First-principles data

With r²SCAN, we obtain for PdAu2Bi (Pmmn) a lightness (L*) of 83, an a* coordinate in CIELAB color space of 1, a b* coordinate in CIELAB colour space of 3 and a C* value in CIELAB color space of 4.

With r²SCAN, we obtain for Ba$_2$MgPd$_2$ (C2/m) a ρλ along the worst axis of 37.2 ×10⁻¹⁶ Ω m².

Calculations on CsGdCdSe$_3$ (Cmcm) with r2SCAN+rVV10 yield a hydrostatic pressure coefficient of the energy gap of 21.0 meV/GPa, a calculated band-gap deformation potential dE_g/d ln V of -0.53 eV, a calculated volume deformation potential of the minimum direct band gap of -0.71 eV, a logarithmic volume derivative of the magnetic moment of 0.01 and a bulk modulus (K) of 25.1 GPa.

With r²SCAN, we obtain for ScNbRh$_6$ (P$\bar{6}$m2) a bare Drude plasma energy of 5.02 eV, a lowest unscreened intraband plasma energy over electric-field directions of 4.93 eV, a lowest plasmon energy ħω_pl of 10.28 eV, a solar absorptance α$_s$ (opaque) of 36 %, a visible light transmission (VLT) through a 10 nm film of 10 % and a width of the energy range where the principal components of Re ε differ in sign of 0.00 eV.

Calculations on Sr$_2$Rh$_3$Sb$_2$ (C2/m) with r²SCAN yield an interband part of Im ε(ω) at a photon energy of 0.5 eV of 45, an interband part of Im ε(ω) at a photon energy of 0.75 eV of 29, an interband part of Im ε(ω) at a photon energy of 1 eV of 19, an interband part of Im ε(ω) at a photon energy of 1.25 eV of 17, an interband part of Im ε(ω) at a photon energy of 1.5 eV of 17 and an interband part of Im ε(ω) at a photon energy of 2 eV of 13.

Calculations on arsenopyrite-type FeSbS with r²SCAN yield an effective electron mass in the c direction of 2.1 m0, an electron effective mass along [010] of 4.4 m0 and a conduction-band effective mass along the bc-plane normal of 7.1 m0.

Calculations on Sc3Ni3Zn (Cmcm) with r²SCAN yield a V$_{zz}$(Zn) of 9.34 ×10²¹ V/m², an EFG asymmetry parameter η at the Zn site of 0.52, a Zn quadrupolar coupling magnitude of 27.5 MHz and a highest Zn NQR frequency of 7.88 MHz.

Calculations on La$_3$Ir$_2$Si$_2$ (Cmcm) with r²SCAN yield an intraband plasma frequency of 2.25 eV, a root-mean-square Fermi velocity of 2.60 ×10⁵ m/s, a ρ$_{0λ}$ product of 27.7 ×10⁻¹⁶ Ω m², a minimum plasma frequency of 1.72 eV, a maximum plasma frequency of 2.48 eV and a resistivity–mean free path product along the best axis of 22.5 ×10⁻¹⁶ Ω m².